{"formula": "Hf3Hg4C2 (hafnium mercury carbide)", "sg": "No. 164", "xc": "r²SCAN", "calculated density [g/cc]": 13.74, "cohesive energy [eV atom⁻¹]": 4.57, "density of states at the Fermi energy [per eV per atom]": 0.547}
{"formula": "Zr2Ta3Hg2C4 (zirconium tantalum mercury carbide)", "sg": "No. 164", "xc": "PBEsol", "calculated density [g/cc]": 12.62, "E_hull (compound itself excluded from the hull) [meV/atom]": 15, "density of states at the Fermi energy [per eV per atom]": 0.27}